Calculated properties

UIr6Ge6 (space group P6/mmm, hexagonal) by PBEsol (remark: not the ground state) → crystallographic density Dx 14.71 g cm⁻³, mean NN distance 2.538 angstrom, unit-cell edge length a 5.480 angstrom, unit-cell parameter c 7.929 angstrom, mean Ir-site bond distance (CN = 10) 2.678 angstrom
C18H10Cl2O2Te2 (space group P-1, triclinic) by r²SCAN0 → calculated band gap 2.27 eV
hafnium silicate (space group F-43m, cubic) by r2SCAN → static relative permittivity 3.7 [lab value: HfSiO4 (amorphous): static permittivity 15]
CeCoNiAs2 (space group P4/nmm, tetragonal) by MACE-MPA-0 (machine-learned potential) → wavenumber of the lowest-lying optical phonon at the Brillouin zone centre (negative if imaginary) -43.33 cm⁻¹